Simulation summary

We ran r2SCAN meta-GGA on the 16 O atoms (those within 4 Å of the defect) at an O vacancy holding two H (charge 0; as two H on metals; the missing O was bonded to 1 In, 1 Ga and 2 Zn; nearest metals Ga at 1.9 Å, Zn at 2.2 Å, In at 2.4 Å, Zn at 2.5 Å and Ga at 3.5 Å) in amorphous InGaZnO4 (cooled at 3 K/ps) (remark: not checked against measurements; a learned potential made the glass) and found that its mean initial-state O 1s binding-energy shift (relative to the same atoms without the defect) is -0.06 eV.

When the reaction chain-C6* → CCCC* + C2* on Si-terminated MnP-type RhSi(011) (axes b < a < c) (chain-C6: a chain of bare carbon atoms) is calculated with rev-vdW-DF2, the C-C distance in the transition state (breaking bond) is 2.07 Å, the magnitude of the transition state's imaginary frequency (rigid slab) is 458 cm-1, the net Bader charge on the adsorbate in the transition state is -2.58 e and the zero-point correction to the forward barrier is -0.10 eV.

When wurtzite Al0.75Sc0.25N with Y on 8.33% of the cation sites ((0001) film at -1% biaxial strain, one quasi-random Al32Sc12Y4N48 cell, lowest unconstrained path found for polarization reversal in 48 formula units) is calculated with r2SCAN+rVV10 (remark: not checked against measurements), the switching barrier is 66.3 meV per formula unit.

When tin at the silicon position paired with a hydrogen interstitial in quartz (SiO<sub>2</sub>) in P3<sub>2</sub>21 (charge -1, atom: Sn with 3 O at 2.04 to 2.08 Å, part of the defect) is calculated with HSE06 ΔSCF on r2SCAN geometries (remark: such values missed their lab check, which had only other elements), the core-level Sn 3d binding-energy shift (relative to Sn on Si's site at charge 0) is -3.05 eV.

When the 99 O atoms in amorphous In-Ga-Zn oxide (In:Ga:Zn = 2:1:1) (defect-free, quenched sample 3) is calculated with LAK on r2SCAN geometries (remark: such values missed their lab check; a learned potential made the glass), the mean size of the quadrupole coupling C_Q of ¹⁷O (over all) is 3.34 MHz, the mean size of the quadrupole coupling C_Q of ¹⁷O (over the 45 bonded to 3 metals) is 4.29 MHz and the mean size of the quadrupole coupling C_Q of ¹⁷O (over the 54 bonded to 4 metals) is 2.55 MHz.

We ran r2SCAN+rVV10 on Zr(NMe2)4 adsorbed on amorphous HfO2 with 6.7 OH per nm² (not dissociated, surface concentration 0.84E14 cm-2) (remark: not checked against measurements; one small patch, and a learned potential made the glass; at best metastable, as a reacted form is lower in r2SCAN+rVV10; a bond of the surface opens) and found that its adsorption energy (negative if bound) is -2.20 eV.

When the gas-phase dissociation ZnCl(hmds) → Zn(hmds) + Cl (hmds: bis(trimethylsilyl)amido) is calculated with ωB97M-V//ωB97X-D3(BJ) (remark: not checked against measurements), the bond dissociation energy at 0 K is 4.65 eV.

We ran r2SCAN meta-GGA on B20 PtAl in P213 and found that its lattice constant a is 4.880 Å. In the lab, it shows a = 4.864 Å (FeSi type (B20)).

We ran PBEsol + Landauer transport on substitutional Ta on Si sites at the (011) twin boundary in C54 TiSi<sub>2</sub> (3.53 solute atoms per square nanometre, a-axis shortest, c-axis longest) (remark: the same calculation in r2SCAN missed its lab check on pure metals' clean boundaries; may not be converged) and found that its specific resistance added to the clean boundary's is 0.897 fΩ m², its specific resistance is 1.68 fΩ m², its mean electron reflection probability is 50.6 % and its Landauer conductance per area is 0.3014 ×10¹⁵ S/m².

When the reaction Ru(EtCp)2 → C14H17Ru* + H* (by C-H scission; Ru(EtCp)2 = bis(ethylcyclopentadienyl)ruthenium) at a full inhibitor layer of hexafluoroacetylacetone (enol) (bound by Hhfac → C5HO2F6* + ½ H2; 2.5 per nm²), less one molecule per cell, on pristine Ru(0001) (1.57 nm² slab cell, gas phase at 10 Pa) is calculated with transition-state theory on rev-vdW-DF2//r2SCAN+rVV10 (remark: not checked against measurements; assumes that the H is carried off; with estimated vibrations), the log10 of the net rate per site in s⁻¹, ignoring competing reactions (150 °C) is 4.2, the log10 of the net rate per site in s⁻¹, ignoring competing reactions (250 °C) is 4.1 and the log10 of the net rate per site in s⁻¹, ignoring competing reactions (350 °C) is 4.1.

We ran DFT-LDA on wurtzite AlN with Zn on 8.33% of the cation sites and Hf on 8.33% of the cation sites ((0001) film at -2% biaxial strain, one quasi-random Al40Zn4Hf4N48 cell) (remark: not checked against measurements) and found that its longitudinal sound speed along c at open circuit is 9.26 km/s.

We ran PBEsol on r2SCAN geometries on Ti-site Ta in amorphous TiN (avg. over sites) (remark: not checked against measurements; a learned potential made the glass; sites were chosen for an easy hop of the host's atom) and found that its binding energy to a neighbouring Ti vacancy (positive if they attract) is 0.06 eV, its barrier to hop into a neighbouring Ti vacancy is 2.10 eV and its activation energy of the vacancy hop relative to Ti's own (barrier difference less binding) is 0.55 eV.

When an O atom (bonded to 2 Ga and 2 Zn; 3.95 Å from the defect) at an O vacancy (charge 0; the missing O was bonded to 2 In and 2 Ga; nearest metals In at 1.9 Å, Ga at 2.2 Å, In at 2.3 Å, Ga at 2.4 Å and In at 2.9 Å) in amorphous indium gallium zinc oxide with an atomic ratio of In:Ga:Zn = 3:2:1 is calculated with r2SCAN meta-GGA (remark: not checked against measurements; a learned potential made the glass; with the core hole its sign may differ), the initial-state O 1s binding-energy shift (relative to its element's mean in the defect-free film) is 0.48 eV and the initial-state O 1s binding-energy shift (relative to the same atom without the defect) is 0.08 eV.

When the reduction half-reaction [VO(OH)(H<sub>2</sub>O)<sub>4</sub>]⁺ + H⁺ + e⁻ ⇌ [V(OH)<sub>2</sub>(H<sub>2</sub>O)<sub>4</sub>]⁺ in aqueous solution is calculated with PBE0-D3(BJ)/SMD//B3LYP-D4 with 12 explicit outer waters (remark: the method's mean absolute error on like measurements is 0.19 V), the standard reduction potential vs SHE is 0.54 V.

When a boron interstitial in c-In<sub>2</sub>O<sub>3</sub> (best-case growth conditions for incorporation, μ_B = -2.19 eV with the elemental standard state as zero) is calculated with r2SCAN with HSE06 band edges + a hydrogenic model with r2SCAN's band mass (remark: a lower state may be missing; not checked against measurements), the formation energy with Fermi level at valence band top (charge +2) is -3.68 eV, the formation energy with Fermi level at valence band top (charge +1) is -1.18 eV and the formation energy with Fermi level at valence band top (charge 0) is 1.40 eV.

When single Re atom on free-standing monolayer 1H-WSe<sub>2</sub> with a single W vacancy is calculated with rev-vdW-DF2 on r2SCAN+rVV10 geometries (remark: the same calculation in r2SCAN+rVV10 missed its lab check; a second code binds it more weakly), the binding energy (at its deepest site, against the free atom, positive if bound) is 11.75 eV.

When wurtzite Al<sub>0.75</sub>Sc<sub>0.25</sub>N with Zn on 2.08% of the cation sites and O on 2.08% of the anion sites (cell and ions relaxed to zero stress, single Al<sub>35</sub>Sc<sub>12</sub>ZnN<sub>47</sub>O SQS cell) is calculated with r2SCAN+rVV10, the mean Bader charge of Al is 2.50 e, the mean Bader charge of Sc is 1.89 e, the mean Bader charge of Zn is 1.08 e, the mean Bader charge of N is -2.33 e and the mean Bader charge of O is -1.52 e.

When clean RuAl(110) with adsorbed SiI<sub>4</sub> (coverage 1.00 per nm², reacted: split into SiI (on Ru) and 3 × I (on Ru), 3 I-Si bonds opened) is calculated with rev-vdW-DF2 (remark: the same calculation in r2SCAN+rVV10 missed its lab check; other products may be lower), the reactive adsorption energy from the gas (negative if exothermic) is -6.49 eV.

When gallium at the cadmium position in zinc-blende CdS in F-43m (at the chemical-potential limit giving the lowest formation energy, Δμ(Ga) = 0 eV, Δμ(Cd) = -0.06 eV (elemental references)) is calculated with r2SCAN with HSE06 band edges (remark: not checked against measurements), the formation energy with Fermi level at valence band top (charge +1) is -1.58 eV and the formation energy with Fermi level in mid gap is -0.52 eV.

We ran HSE06//r2SCAN+rVV10 on the reaction O(surface) + Cl2(g) → 2 Cl(surface) + 1/2 O2(g) on rearranged, initially bare β-Ga<sub>2</sub>O<sub>3</sub>(010) with 5.1 O/nm² each replaced by 2 Cl (1.37 nm^2 surface supercell) (remark: not checked against measurements; a rebuilt layer, which a real surface needn't reach) and found that its mean reaction energy (from zero up to this coverage) is -0.99 eV.

When atomic hydrogen on chlorine-terminated germanium (111) with one chlorine per top-layer germanium atom (adsorbate loading of 0.80 per nm²) is calculated with r2SCAN+rVV10 (remark: not checked against measurements; distant slab atoms move, so it may depend on the cell's size; at best metastable, as a reacted form is lower in r2SCAN+rVV10), the adsorption energy (negative if bound) is -0.60 eV and the adsorption energy (against half a free H2 molecule) is 1.74 eV.

When the reaction Si2H5* + H* → SiH2* + SiH4(g) (elimination from an adsorbed fragment; the group's SiH3 leaves with the other site's H) at two neighbouring rebonded atoms at a step's foot (Si-Si2H5 and Si-H) on otherwise H-terminated Si(001)-(2×1) with rebonded SB steps (periodic surface cell, 4.73 nm²) is calculated with HSE06-D3(BJ)//r2SCAN+rVV10 with a ωB97M-V cluster correction (remark: not checked against measurements), the reaction energy (to the separated products) is 1.34 eV, the reaction energy (to the adsorbed products, before desorption) is 1.04 eV and the desorption energy of the gaseous product is 0.30 eV.

We ran optB88-vdW//rev-vdW-DF2 on the surface reaction [Mo((CH<sub>3</sub>)<sub>3</sub>CN)(N(CH<sub>3</sub>)<sub>2</sub>)]_ad → [Mo(N(CH<sub>3</sub>)<sub>2</sub>)]_ad + [(CH<sub>3</sub>)<sub>3</sub>CN]_ad on the (321) facet of Mo (remark: this method puts whole depositions too far uphill; a ligand is bound by another atom than usual) and found that its reaction energy (each species adsorbed separately) is 0.05 eV.

When half-Heusler RuHfSb (DFT-r2SCAN optimised crystal structure) is calculated with LAK, the mean Fermi velocity is 3.72 ×10⁵ m/s.

When the gas-phase dissociation Ru(EtCp)Et → RuEt + EtCp is calculated with ωB97M-V//ωB97X-D3(BJ) (remark: not checked against measurements; a species has a lower, rearranged form), the bond dissociation energy at 0 K is 4.26 eV.

We ran r2SCAN+rVV10//rev-vdW-DF2 on the reaction CH3NH2* → CH3NH* + H* on Al/Ni-terminated NiAl(110) (remark: the same calculation in rev-vdW-DF2 missed its lab check) and found that its activation barrier from the adsorbed reactant is 1.17 eV and its energy of the transition state relative to the gas-phase reactant is -0.02 eV.

When the reaction N-H* + HfCp(NMe2)3 → N-Hf(C5H5)(NMe2)2* + HNMe2 (HfCp(NMe2)3 = (cyclopentadienyl)tris(dimethylamido)hafnium) at a full inhibitor layer of pivalic acid (bound by tBuCOOH + NH2* → C5H9O2* + NH3; 3.4 per nm²), less one molecule per cell, on amorphous Si<sub>3</sub>N<sub>4</sub> with 4.3 NH<sub>2</sub> and 4.3 NH per 100 Å² of surface (simulation cell cross-section 1.16 nm²) is calculated with rev-vdW-DF2//r2SCAN+rVV10 (remark: not checked against measurements; from a constrained structure, not a true saddle; its edge-sharing tetrahedra may be unusually reactive; one patch of a glass that a learned potential made; the slab has a lower form), the transition-state energy (relative to the separated reactants) is 3.38 eV, the activation barrier (from the adsorbed state) is 4.14 eV and the shift of the transition-state energy by the inhibitor (inhibited less uninhibited surface, each at its best site) is 3.68 eV.

We ran r2SCAN+rVV10 on one NH3 molecule on free-standing monolayer h-BN with a triangular nine-atom hole (six B and three N) whose 9 rim atoms each carry one H (saddle-point configuration for penetration) and found that its harmonic wavenumber of the guest with the sheet held still (highest mode) is 3559 cm-1, its harmonic wavenumber of the guest with the sheet held still (2nd highest mode) is 3549 cm-1, its harmonic wavenumber of the guest with the sheet held still (3rd highest mode) is 3427 cm-1, its harmonic wavenumber of the guest with the sheet held still (4th highest mode) is 1657 cm-1, its harmonic wavenumber of the guest with the sheet held still (5th highest mode) is 1644 cm-1 and its harmonic wavenumber of the guest with the sheet held still (6th highest mode) is 1098 cm-1.

When the gas-phase reaction HCOOH → COOH + H is calculated with optB88-vdW//PBE0-D3(BJ) (remark: not checked against measurements), the reaction enthalpy at 298 K is 399.1 kJ/mol.

When the Na–S pair (neutral atoms, isolated) (unrestricted formalism, lowest electronic state obtained) is calculated with scalar-relativistic r2SCAN, the net number of unpaired spins (0.125 Å apart) is 3, the net number of unpaired spins (0.15 Å apart) is 3, the net number of unpaired spins (0.2 Å apart) is 1, the net number of unpaired spins (0.25 Å apart) is 3, the net number of unpaired spins (0.3 Å apart) is 3 and the net number of unpaired spins (0.35 Å apart) is 3.

When *SiF<sub>3</sub>I → *SiF<sub>3</sub> + *I on CoSi<sub>2</sub>(111) (Si-terminated) is calculated with harmonic transition-state theory on RPBE//rev-vdW-DF2 (remark: the reactant is unbound in this method, so this means little), the log10 of the forward rate constant in s⁻¹ (200 °C) is 4.6, the log10 of the forward rate constant in s⁻¹ (300 °C) is 6.0 and the log10 of the forward rate constant in s⁻¹ (400 °C) is 7.0.

We ran PBE0-D3(BJ) on the gas-phase reaction [La(vinyl)3]2 → 2 La(vinyl)3 (remark: not checked against measurements) and found that its dissociation enthalpy at 298 K is 186.0 kJ/mol and its reaction entropy at 298 K and 1 bar is 209 J/(mol K).